Relaxed structures from a DFT study of N on P's site at the P core of the 30° Shockley partial in InP (F-43m)

They can include metastable forms and reference structures, such as a clean host or a free molecule. Learned potentials proposed many of the starting structures, and made any amorphous part.

The defect in the dipole's cell (In288NP287, charge +2), relaxed in r2SCAN:
576
Lattice="22.3452 -20.4671 0.9988 21.172 20.4671 -0.9253 0 0 16.707" pbc="T T T"
P 13.008 9.777 -0.401
P 27.514 9.787 -0.253
In 15.433 10.624 -0.28
In 29.91 10.65 -0.342
P 15.467 13.193 -0.263
P 17.887 6.378 -0.226
P 25.141 6.374 -0.188
In 20.305 7.22 -0.187
In 27.539 7.235 -0.24
P 20.283 9.776 -0.209
In 22.696 10.624 -0.201
P 22.702 13.18 -0.167
In 17.895 14.036 -0.182
In 25.108 14.029 -0.2
P 22.804 2.963 -0.099
In 17.953 3.826 -0.149
In 25.203 3.821 -0.116
P 17.969 16.598 -0.096
P 25.125 16.582 -0.121
In 20.397 17.467 -0.069
In 22.937 0.411 0.034
In 15.828 0.433 0.061
In 20.701 -2.986 0.175
P 13.492 -0.505 0.185
In 13.576 -3.047 0.287
In 27.981 -3.001 0.261
P 30.527 -7.243 0.402
P 32.981 -3.766 0.404
In 11.166 -6.529 0.506
In 32.948 -6.355 0.499
P 11.24 -4.008 0.512
P 8.74 -7.275 0.617
In 6.34 -3.035 0.713
In 35.423 -2.936 0.836
P 6.436 -0.479 0.879
In 4.105 0.47 1.021
P 42.954 -0.439 1.079
In 40.558 0.428 1.135
P 35.596 -0.387 1.218
P 4.425 3.002 1.242
In 6.886 3.803 1.31
P 6.931 6.363 1.427
N 10.01 -0.693 1.511
In 35.928 3.909 1.509
P 35.972 6.453 1.553
In 9.362 7.194 1.618
P 11.821 2.834 1.698
P 33.524 3.134 1.699
In 31.135 7.31 1.719
P 31.131 9.849 1.734
In 11.797 10.654 1.669
In 14.248 3.755 1.839
P 14.22 6.329 1.763
P 28.759 6.395 1.839
In 16.645 7.197 1.85
P 16.645 9.764 1.817
In 26.321 10.654 1.843
In 28.808 3.84 1.922
P 21.525 6.377 1.908
In 23.935 7.231 1.901
P 23.915 9.789 1.884
In 19.066 10.617 1.877
P 19.092 13.18 1.908
P 26.335 13.214 1.872
In 21.508 14.036 1.929
P 31.263 -0.46 2.036
P 19.178 2.972 1.959
P 26.421 2.967 1.975
In 21.589 3.821 1.979
P 21.571 16.596 2.015
In 23.985 17.461 1.996
P 24.163 -0.448 2.13
In 11.973 0.276 2.074
In 19.341 0.424 2.145
In 26.552 0.415 2.113
In 21.948 -16.62 2.237
P 16.939 -0.431 2.197
P 19.533 -17.483 2.28
P 22.009 -14.064 2.328
In 24.428 -13.217 2.338
In 21.994 -6.395 2.343
P 21.925 -3.841 2.269
In 17.103 -2.983 2.305
In 24.335 -3 2.282
In 33.504 0.667 2.33
In 17.208 -13.181 2.392
P 24.446 -10.658 2.372
P 17.204 -10.632 2.423
In 19.614 -9.79 2.374
In 26.868 -9.821 2.42
P 26.855 -7.259 2.391
P 19.583 -7.237 2.359
In 14.757 -6.396 2.45
P 29.228 -3.852 2.374
P 14.711 -3.846 2.418
In 31.642 -2.971 2.419
In 9.976 -2.859 2.378
In 29.274 -6.414 2.469
P 31.729 -10.696 2.566
In 12.373 -9.794 2.569
P 12.356 -7.247 2.615
P 34.167 -7.233 2.61
In 7.566 -6.376 2.708
In 8.022 0.313 2.698
In 36.601 -6.41 2.816
P 7.613 -3.805 2.753
P 36.666 -3.844 2.898
In 39.115 -3.012 2.998
P 2.983 -0.448 3.098
In 0.596 0.435 3.141
P 39.368 -0.459 3.208
In 36.985 0.388 3.291
P 8.191 2.84 3.348
P 37.104 2.967 3.55
In 10.607 3.717 3.744
P 10.589 6.297 3.725
In 34.775 7.292 3.658
In 32.375 4.001 3.818
P 32.348 6.524 3.8
In 13.005 7.196 3.833
P 13.009 9.772 3.773
In 29.921 10.681 3.831
In 27.55 7.248 3.928
P 27.526 9.802 3.921
In 15.433 10.622 3.895
P 15.462 13.189 3.912
P 15.501 2.958 3.966
P 30.04 2.971 3.986
In 17.933 3.805 4.026
P 17.878 6.364 3.95
P 25.151 6.381 3.987
In 20.298 7.217 3.987
P 20.285 9.777 3.966
In 22.7 10.633 3.973
P 22.722 13.194 4.006
In 17.888 14.032 3.998
In 25.133 14.057 3.973
P 22.813 2.969 4.076
In 25.211 3.826 4.056
P 17.954 16.593 4.09
P 25.208 16.618 4.052
In 20.377 17.458 4.112
P 27.74 -0.456 4.229
P 20.579 -0.439 4.221
In 15.578 0.413 4.205
In 22.971 0.418 4.214
In 30.123 0.396 4.166
P 23.141 -17.476 4.322
In 25.566 -16.618 4.334
P 13.108 -0.448 4.313
In 18.329 -16.618 4.378
P 25.634 -14.062 4.43
In 20.806 -13.205 4.423
P 23.208 -7.246 4.439
P 25.562 -3.853 4.388
P 18.319 -3.839 4.386
In 20.719 -2.99 4.354
In 27.975 -3.004 4.434
P 18.394 -14.06 4.464
In 28.062 -13.225 4.501
P 28.095 -10.661 4.519
P 20.815 -10.647 4.46
In 16.006 -9.788 4.523
In 23.231 -9.803 4.456
P 15.977 -7.242 4.521
In 18.38 -6.391 4.452
In 25.627 -6.411 4.468
In 13.45 -2.985 4.474
P 13.602 -10.637 4.62
In 30.521 -9.812 4.633
P 30.534 -7.234 4.574
In 11.093 -6.293 4.646
P 11.008 -3.687 4.627
P 32.992 -3.739 4.555
In 32.952 -6.331 4.665
P 8.731 -7.234 4.791
In 6.452 -2.98 4.895
P 6.809 -0.434 4.947
In 35.462 -2.983 4.995
In 4.337 0.416 5.112
In 33.602 0.661 5.138
P 42.901 -0.449 5.273
In 40.522 0.432 5.332
P 35.848 -0.471 5.426
P 4.465 2.969 5.398
In 6.917 3.765 5.44
P 6.947 6.34 5.57
In 35.964 3.921 5.651
P 35.984 6.462 5.73
In 9.369 7.187 5.785
In 11.797 10.655 5.84
P 11.842 2.881 5.927
P 33.58 3.11 5.869
P 14.231 6.354 5.947
In 31.134 7.316 5.9
P 31.128 9.855 5.91
In 14.269 3.789 6.038
In 28.811 3.841 6.046
P 28.759 6.397 6.011
In 16.656 7.211 6.027
P 16.651 9.775 5.993
In 26.306 10.627 6.017
P 19.176 2.972 6.128
In 21.587 3.818 6.15
P 21.52 6.372 6.081
In 23.929 7.222 6.072
P 23.901 9.776 6.059
In 19.072 10.624 6.052
P 19.099 13.185 6.083
P 26.299 13.178 6.056
In 21.516 14.043 6.099
In 23.997 17.479 6.149
P 31.498 -0.377 6.244
P 26.424 2.97 6.15
P 21.583 16.603 6.182
P 16.922 -0.433 6.258
P 24.164 -0.445 6.326
In 19.327 0.421 6.266
In 26.554 0.418 6.305
In 21.94 -16.614 6.414
P 19.526 -17.479 6.452
P 22.007 -14.058 6.505
In 24.423 -13.202 6.514
P 24.45 -10.645 6.547
P 19.583 -7.232 6.545
In 21.996 -6.393 6.525
P 14.695 -3.849 6.529
P 21.927 -3.837 6.457
P 29.262 -3.824 6.539
In 17.088 -2.981 6.451
In 24.338 -2.998 6.463
In 17.219 -13.174 6.564
P 17.207 -10.625 6.609
In 19.618 -9.786 6.555
In 26.873 -9.808 6.597
P 26.869 -7.244 6.566
In 14.75 -6.4 6.6
In 29.291 -6.393 6.64
In 31.677 -2.92 6.574
In 12.087 0.39 6.556
P 31.731 -10.701 6.737
In 12.367 -9.786 6.688
P 12.341 -7.236 6.676
P 34.165 -7.231 6.778
In 7.526 -6.443 6.906
In 9.931 -3.09 6.904
In 36.603 -6.428 7
P 7.532 -3.9 6.989
P 36.668 -3.863 7.088
In 39.11 -3.009 7.186
P 3.028 -0.427 7.174
In 7.687 0.431 7.218
In 0.626 0.433 7.264
P 39.364 -0.454 7.432
In 37.006 0.466 7.491
P 8.101 2.95 7.577
P 37.125 3.014 7.724
P 9.933 -0.629 7.751
In 34.768 7.324 7.819
In 10.567 3.735 7.945
In 32.359 3.948 7.932
P 10.579 6.315 7.908
P 13.009 9.784 7.949
P 32.362 6.484 7.967
In 12.998 7.208 8.012
In 29.906 10.645 8.015
P 15.552 2.973 8.146
P 17.893 6.387 8.128
In 27.538 7.23 8.101
P 20.284 9.781 8.144
P 27.511 9.78 8.099
In 15.438 10.623 8.076
P 15.471 13.191 8.096
P 30.015 3.008 8.155
In 17.961 3.835 8.202
In 25.201 3.82 8.226
P 25.139 6.373 8.164
In 20.309 7.225 8.164
In 22.696 10.628 8.15
P 22.701 13.184 8.186
In 17.898 14.037 8.175
In 25.106 14.036 8.153
P 25.136 16.59 8.233
In 30.189 0.463 8.272
P 22.801 2.964 8.252
P 17.972 16.601 8.267
In 20.403 17.467 8.289
P 20.519 -0.43 8.394
P 27.816 -0.442 8.391
In 15.849 0.439 8.389
In 22.928 0.412 8.389
P 23.151 -17.478 8.486
In 25.579 -16.623 8.487
In 20.693 -2.982 8.527
P 13.512 -0.476 8.493
In 18.362 -16.604 8.559
P 25.64 -14.066 8.591
P 18.404 -14.05 8.641
In 20.815 -13.198 8.602
P 20.824 -10.642 8.637
In 23.239 -9.797 8.635
P 23.22 -7.239 8.615
In 18.359 -6.379 8.626
In 25.638 -6.4 8.642
P 18.285 -3.824 8.558
P 25.584 -3.84 8.563
In 13.543 -3.029 8.648
In 28.002 -2.996 8.599
In 28.073 -13.245 8.654
P 28.097 -10.674 8.687
In 15.987 -9.775 8.698
P 15.949 -7.223 8.698
P 30.53 -7.24 8.748
P 32.971 -3.757 8.727
P 13.568 -10.593 8.79
In 30.52 -9.82 8.806
In 11.175 -6.555 8.836
In 32.949 -6.353 8.84
P 11.221 -4.043 8.844
P 8.738 -7.283 8.972
In 6.353 -3.007 9.084
In 35.423 -3.021 9.159
P 6.402 -0.446 9.226
In 4.071 0.463 9.345
P 35.727 -0.453 9.534
P 42.972 -0.44 9.452
In 40.579 0.43 9.516
P 4.414 2.998 9.591
In 6.866 3.827 9.649
In 35.994 3.946 9.822
P 6.926 6.383 9.77
In 33.559 0.68 9.937
P 35.976 6.478 9.893
P 9.98 -0.637 9.99
P 33.572 3.162 10.047
In 9.364 7.193 9.972
In 11.798 10.655 10.02
P 11.892 2.916 10.076
P 14.244 6.38 10.119
In 31.144 7.291 10.067
P 31.134 9.831 10.088
In 14.299 3.822 10.201
In 28.791 3.853 10.233
P 28.758 6.402 10.189
In 16.667 7.225 10.207
P 16.655 9.785 10.176
P 23.902 9.779 10.237
In 19.076 10.628 10.232
In 26.307 10.63 10.194
P 26.306 13.184 10.226
P 19.176 2.974 10.313
P 26.415 2.968 10.322
In 21.585 3.821 10.33
P 21.52 6.375 10.261
In 23.928 7.225 10.251
P 19.097 13.189 10.265
In 21.513 14.042 10.284
In 23.992 17.468 10.35
P 31.393 -0.432 10.448
P 21.578 16.601 10.373
P 16.93 -0.424 10.548
P 24.179 -0.443 10.479
In 12.247 0.406 10.513
In 19.332 0.424 10.495
In 26.576 0.417 10.456
P 19.543 -17.479 10.634
In 21.958 -16.618 10.59
P 21.929 -3.834 10.618
In 24.342 -2.995 10.632
P 22.015 -14.06 10.681
In 17.222 -13.17 10.737
In 24.435 -13.213 10.688
P 24.453 -10.652 10.723
In 19.617 -9.783 10.725
P 19.583 -7.23 10.709
P 26.867 -7.249 10.741
In 21.996 -6.39 10.694
P 29.254 -3.831 10.722
In 17.094 -2.975 10.655
P 17.204 -10.623 10.773
In 26.876 -9.815 10.767
In 14.746 -6.392 10.802
In 29.288 -6.403 10.818
P 14.699 -3.838 10.767
In 9.966 -3.097 10.837
In 31.684 -2.995 10.778
P 31.73 -10.695 10.917
In 12.371 -9.795 10.92
P 12.347 -7.248 10.971
P 34.166 -7.23 10.958
In 7.533 -6.434 11.066
P 7.564 -3.886 11.122
In 36.601 -6.418 11.175
In 7.838 0.425 11.158
P 36.655 -3.843 11.259
In 39.105 -3.011 11.354
P 3.002 -0.441 11.466
In 0.612 0.432 11.512
P 39.314 -0.446 11.576
In 36.956 0.484 11.65
P 8.136 2.927 11.722
P 37.112 3.026 11.903
In 34.779 7.289 12.011
In 10.593 3.713 12.106
P 10.586 6.3 12.083
P 32.362 6.478 12.149
P 13.008 9.779 12.129
In 32.325 3.952 12.157
In 13.001 7.202 12.191
In 29.923 10.665 12.183
P 15.518 2.966 12.327
P 29.99 3.006 12.338
P 17.884 6.371 12.307
P 25.144 6.381 12.339
In 20.302 7.219 12.344
In 27.541 7.247 12.28
P 20.287 9.778 12.322
P 27.523 9.798 12.274
In 15.432 10.629 12.254
In 22.7 10.632 12.329
P 15.46 13.199 12.276
In 25.129 14.052 12.33
P 22.806 2.967 12.426
In 17.943 3.813 12.386
In 25.201 3.828 12.402
P 22.72 13.192 12.362
In 17.888 14.037 12.353
P 17.95 16.601 12.444
P 25.204 16.614 12.41
In 30.138 0.47 12.512
In 20.377 17.461 12.467
P 27.781 -0.453 12.571
P 20.57 -0.439 12.572
In 15.635 0.421 12.606
In 22.963 0.417 12.555
P 23.139 -17.477 12.679
In 18.364 -16.602 12.734
In 25.562 -16.617 12.686
P 18.317 -3.839 12.732
P 25.574 -3.846 12.739
In 20.718 -2.99 12.703
P 25.633 -14.061 12.783
P 18.397 -14.047 12.817
In 20.814 -13.199 12.776
In 28.058 -13.217 12.85
P 20.818 -10.642 12.811
In 23.236 -9.799 12.808
P 23.213 -7.241 12.789
In 18.376 -6.391 12.802
In 25.633 -6.408 12.819
In 13.464 -2.968 12.833
In 27.992 -3.007 12.786
P 13.188 -0.422 12.763
P 28.092 -10.654 12.871
In 16.002 -9.792 12.875
P 15.972 -7.245 12.869
P 30.528 -7.236 12.929
P 32.976 -3.767 12.928
P 13.594 -10.64 12.977
In 30.519 -9.814 12.985
In 32.951 -6.363 13.026
In 11.105 -6.324 13.038
P 8.735 -7.254 13.144
P 11.042 -3.731 13.069
In 6.453 -3.004 13.258
In 35.426 -3.008 13.349
P 6.8 -0.448 13.376
In 4.341 0.418 13.504
P 42.887 -0.444 13.635
P 35.703 -0.438 13.717
In 40.5 0.435 13.695
P 4.452 2.975 13.756
In 6.885 3.812 13.803
P 6.935 6.374 13.934
In 35.988 3.937 14.029
P 35.976 6.47 14.092
In 9.365 7.198 14.137
In 33.54 0.679 14.236
P 33.562 3.163 14.245
In 31.137 7.302 14.248
In 11.798 10.654 14.199
P 11.822 2.857 14.288
P 14.224 6.344 14.301
P 16.648 9.771 14.348
P 31.13 9.842 14.261
In 14.252 3.774 14.387
In 28.775 3.862 14.43
P 21.521 6.372 14.437
P 28.752 6.409 14.365
In 16.65 7.206 14.381
In 23.929 7.221 14.429
P 23.902 9.775 14.414
In 19.07 10.621 14.406
In 26.307 10.625 14.371
P 19.098 13.184 14.436
P 26.304 13.177 14.409
P 19.18 2.97 14.488
P 26.403 2.968 14.498
In 21.59 3.817 14.507
In 21.515 14.041 14.454
P 21.581 16.602 14.535
In 23.994 17.477 14.502
P 31.366 -0.445 14.632
In 19.342 0.42 14.635
In 26.538 0.417 14.638
P 16.944 -0.439 14.654
P 24.153 -0.45 14.662
P 19.523 -17.478 14.817
In 21.942 -16.615 14.774
P 21.926 -3.84 14.806
In 17.103 -2.989 14.809
In 24.337 -3.001 14.813
P 22.005 -14.059 14.86
In 17.219 -13.174 14.923
In 24.423 -13.205 14.87
P 24.447 -10.647 14.901
In 19.617 -9.788 14.906
P 19.582 -7.234 14.895
P 26.862 -7.249 14.922
In 21.995 -6.395 14.875
P 14.715 -3.86 14.876
P 29.246 -3.835 14.906
P 17.204 -10.626 14.961
In 26.871 -9.813 14.954
In 14.758 -6.409 14.957
In 29.284 -6.406 15.002
In 31.676 -3.005 14.978
In 12.033 0.369 15.001
P 31.73 -10.692 15.091
In 12.369 -9.794 15.059
P 12.349 -7.244 15.067
P 34.165 -7.233 15.142
In 7.533 -6.449 15.251
P 7.55 -3.908 15.343
In 9.93 -3.019 15.317
In 36.595 -6.405 15.358
P 36.643 -3.831 15.454
In 39.095 -3.007 15.538
P 3.043 -0.429 15.559
In 0.636 0.431 15.624
In 7.746 0.431 15.624
P 39.284 -0.445 15.768
In 36.911 0.465 15.896
P 8.086 2.964 15.917
P 37.102 3.014 16.101
In 34.764 7.312 16.199
In 10.543 3.747 16.288
P 10.572 6.322 16.258
P 32.35 6.492 16.323
P 9.923 -0.634 16.438
In 32.322 3.96 16.365
In 12.995 7.2 16.367
P 15.539 2.961 16.496
P 29.982 3.005 16.508
P 27.74 -0.454 16.731
In 30.098 0.463 16.681
P 23.15 -17.48 16.846
In 25.576 -16.622 16.847
P 20.532 -0.434 16.755
In 18.345 -16.608 16.921
P 25.568 -3.85 16.917
P 18.295 -3.832 16.916
P 18.395 -14.053 16.999
P 25.637 -14.066 16.951
In 20.808 -13.203 16.957
In 28.069 -13.243 17.025
P 28.094 -10.674 17.049
P 20.819 -10.647 16.99
In 23.234 -9.803 16.989
P 23.212 -7.246 16.968
In 18.366 -6.387 16.982
In 25.629 -6.409 16.999
In 15.989 -9.782 17.056
P 15.956 -7.231 17.053
P 13.573 -10.606 17.152
In 30.517 -9.821 17.163
